Computed values

According to r2SCAN, an Au dopant on a Pd site in Pd2B (Pnnm, No. 58) (1 out of 16) has a substitution energy of 1.0 eV.

According to PBEsol, a neutral missing S atom in ordered ZnS0.25Se0.75 (Cm, No. 8) (supercell size: 32 atoms, reference: pure elements) has a formation energy of 3.7 eV.

According to LC-ωPBE, a neutral F interstitial in CdCoC2O6 (R-3) (40-atom cell) (remark: doubtful) has a calculated widest gap near the Fermi level of 8.534 eV.

At the MACE-MPA-0 (machine-learned potential) level, Ga4BNP4 (Cm, No. 8) shows a shear modulus (Hill average) of 42.37 GPa, a Young's modulus (Hill average) of 108.9 GPa, a Poisson's ratio (Hill average) of 0.285, a longitudinal speed of sound in a polycrystal of 5.797 km/s, a transverse speed of sound in a polycrystal of 3.179 km/s and an elastic Debye temperature of 410.9 K.

According to PBEsol, the (100) surface of ScAuAg (P4/nmm) (5.3 Å film) has a work function of 3.9 eV.

According to r2SCAN+rVV10, CoVS3 (P21/m, No. 11) has a formation energy of -0.9 eV per atom.

According to r2SCAN, a neutral missing O atom (site 4 of 5) in Sr2LaMn2O7 (I4mm, No. 107) (cell size N_atoms = 48) has a density of states within about 0.4 eV of the Fermi level of 0.100 states/eV per atom, a spin polarisation near the Fermi level of 99.47 %, a net spin moment of the cell of 30 μB and a largest spin moment on one atom of 3.315 μB.

At the r2SCANh level, CoOsF6 (R-3, No. 148) (remark: doubtful) shows a calculated widest gap near the Fermi level of 1.196 eV.

At the rMS-RPBEl level, the (11-20) surface of YbZn2As2 (P-3m1) (8.3 Å film) (remark: doubtful: it includes the strain energy of another functional's geometry) shows a surface energy of 0.6 J/m².

According to r2SCAN+SOC, the (10-10) face of CaIrSn (P-62m, No. 189) (film thickness 18.6 Å) has a density of states within about 0.2 eV of the Fermi level of 0.454 states/eV per atom.

According to r2SCAN, Ba2Ir2SO3 (Pm, No. 6) has a formation energy of -1.6 eV per atom.

At the PBEsol level, an Ir dopant on a Zn site in chalcopyrite ZGP (I-42d, No. 122) (1 out of 8) (remark: doubtful) shows a substitution energy of 0.7 eV.

According to r2SCAN+rVV10, a neutral missing Co atom in CoGa4Al (I4/mcm, No. 140) (supercell size: 24 atoms, reference: pure elements) has a formation energy of 1.8 eV.

According to HSE06, a neutral interstitial H atom in LiCa4B3N6 (Im-3m, No. 229) (cell size N_atoms = 28) has a calculated widest gap near the Fermi level of 1.653 eV, a calculated gap between filled and empty levels of 1.052 eV, a net spin moment of the cell of 1 μB and a largest spin moment on one atom of 0.151 μB.

According to PET-OMAD-S (machine-learned potential), a Ga dopant on a Sn site (site 3 of 3) in NbSn3S7Se (P3m1, No. 156) (1 out of 9) (remark: doubtful: it includes the strain energy of another functional's geometry) has a substitution energy of 0.6 eV.

According to PBEsol, ordered Cd0.75Hg0.25Te (Amm2, No. 38) has a formation energy of -0.3 eV per atom.

At the PBEsol level, PtGeTe (Pca21, No. 29) shows a volume of 20 Å³ per atom.

At the PBEsol level, the (100) surface of TiRhPtAu (I-4m2) (7.9 Å film) shows a surface energy of 2.3 J/m².

At the HSE06 level, a neutral missing Al atom (site 2 of 4) in Ga3Al4As2Sb5 (P1, No. 1) (cell size N_atoms = 28) shows a calculated widest gap near the Fermi level of 0.712 eV and a calculated gap between filled and empty levels of 0.000 eV.

At the r2SCAN level, the (101) surface of Co3PdNi2 (P4/mmm) (9.8 Å film) shows a net magnetic moment of 1.3 μB per atom.

At the HSE06 level, neutral C on the N site (next to 6 Hf) in Hf3Zr2CN4 (C2/m, No. 12) (cell size N_atoms = 30) shows a density of states within about 0.4 eV of the Fermi level of 0.214 states/eV per atom.

At the HSE03 level, the (110) face of α-zirconium monosilicide (Pnma, No. 62) (film thickness 5.0 Å) shows a density of states within about 0.2 eV of the Fermi level of 0.355 states/eV per atom.

At the HSE06 level, the (100) face of Co4Cu (I4/m, No. 87) (film thickness 8.2 Å) shows a calculated band gap of 0.0 eV.

According to r2SCAN+D3(BJ)-ATM, the (100) face of TaIrO4 (C2/m, No. 12) (film thickness 17.8 Å) has an electron affinity of 5.5 eV.

At the MACE-MPA-0 (machine-learned potential) level, Ba3InO (Pm-3m, No. 221) shows a bulk modulus of 32 GPa.

At the LDA level, a Bi dopant on a Si site (site 2 of 2) in CaZrIr4Si4 (P4/mmm, No. 123) (1 out of 16) shows a density of states within about 0.4 eV of the Fermi level of 0.323 states/eV per atom.

According to HSE06, Ag2CuPSe4 (I-4) has a calculated widest gap near the Fermi level of 1.287 eV and a calculated gap between filled and empty levels of 1.287 eV.

At the r2SCAN level, a neutral Sn-on-S antisite (next to 3 In and 1 Sn) in MnSnIn4S8 (R3m) (28-atom cell) (remark: not the ground state) shows a density of states within about 0.4 eV of the Fermi level of 0.154 states/eV per atom, a spin polarisation near the Fermi level of 43.01 %, a net spin moment of the cell of 7.947 μB and a largest spin moment on one atom of 4.316 μB.

When undoped BaTiO3 (perovskite, P4mm) is measured, the band gap is 3.3 eV (approximate). At the DD-r2SCANH level, a Sc dopant on a Ti site (site 2 of 2) in barium titanium oxide (C2221, No. 20) (1 out of 6) (remark: doubtful) shows a calculated widest gap near the Fermi level of 1.971 eV.

According to r2SCAN, a neutral missing Si atom (site 8 of 8) in ordered Si0.5Ge0.5 (R3m, No. 160) (cell size N_atoms = 48) has a mean outward shift of the defect site's first shell of neighbours of -0.260 Å and a largest shift of a host atom of 0.459 Å.

According to optPBE-vdW, Y5Sc3As8 (R-3m) has a volume of 23 Å³ per atom.

At the rMS-RPBEl level, a Cd dopant on a Ga site in Ti4GaSiC2 (P-6m2, No. 187) (1 out of 4) shows a density of states within about 0.4 eV of the Fermi level of 0.379 states/eV per atom.